DFT results

TaNbNi (space group Fmmm), (110) surface, 6.3 Å film / DFT (r2SCAN) / theoretical energy gap 0.00 eV
Rb₂NaRhF₆(110) (space group Fm-3m), 9.0 Å film / HISS / theoretical energy gap 5.27 eV
Ca₄Pb₆As₆O₂₄BrCl (space group P-3) / hybrid DFT (HSE06) / theoretical energy gap 4.67 eV
MnIr₂Al₄, (0001) film, about 13 Å thick (on the ordered crystal's own axes), with Ga for the outermost Al / PBEsol+DMFT / theoretical energy gap 0.00 eV
Zr₃Ti₃SiAs₂(10-10) (space group P-62m), 17.9 Å film / hybrid DFT (HSE06) / theoretical energy gap 0.00 eV
Ir₂CoZn(11-20) (space group R3m), 4.0 Å film / hybrid DFT (HSE06) / theoretical energy gap 0.00 eV
NbSe₂IBr (space group P-1), sheet, 4 layers / HSE06+D3(BJ) / theoretical energy gap 1.83 eV
NaClF₂(10-10) (space group R-3m), 6.5 Å film / hybrid DFT (HSE06) / theoretical energy gap 3.73 eV
Ca₂ZrO₄(100) (space group Pbam), 5.7 Å film / HISS / theoretical energy gap 3.71 eV
Pd8AgZn2 (space group C2/m) / DFT (r2SCAN) / theoretical energy gap 0.00 eV
TaNb₂Mo₃ (space group Cmm2) / hybrid DFT (HSE06) / theoretical energy gap 0.00 eV
CsAgCdTe₂(100) (space group I-4m2), 6.8 Å film / N12-SX / theoretical energy gap 0.79 eV
SrAgAl₂Si (space group Imm2) / HISS+SOC / theoretical energy gap 0.00 eV
Nb₂WCrC₂(110) (space group P4mm), 8.9 Å film / hybrid DFT (HSE06) / theoretical energy gap 0.00 eV
CoPdPt₃Ni₄ (space group Fmm2) / PBEsol+DMFT / theoretical energy gap 0.00 eV
Mg₃Hf₂TaN₆(100) (space group C2/m), 19.9 Å film / r2SCAN+SOC / theoretical energy gap 0.00 eV
PtPd₄Cu₄(001) (space group I4/mmm), 7.4 Å film / hybrid DFT (HSE06) / theoretical energy gap 0.00 eV
Sc2SbBi (space group Pbcm), (010) surface, 3.6 Å film / hybrid DFT (HSE06) / theoretical energy gap 0.76 eV
Sc₇Co₂S₂ (space group Imm2) / hybrid DFT (HSE06) / theoretical energy gap 0.00 eV
orthorhombic PdSn / rev-vdW-DF2 / theoretical energy gap 0.00 eV [measured: band gap 0 eV (B31, a metal, no gap)]
ZnCd₃Ta₂N₆ (space group C2/m) / hybrid DFT (HSE06) / theoretical energy gap 1.99 eV
Ti5C4N (space group Immm) / SCAN+rVV10 / theoretical energy gap 0.00 eV
CaF2-type FeSi₂(110), 3.8 Å film / DFT (LDA) / theoretical energy gap 0.00 eV [measured: bulk FeSi2 (β, Cmce): band gap 0.87 eV (pseudo-direct, approximate)]
PdAuIn2 (space group P4/mmm), (110) surface, 7.0 Å film / hybrid DFT (HSE06) / theoretical energy gap 0.00 eV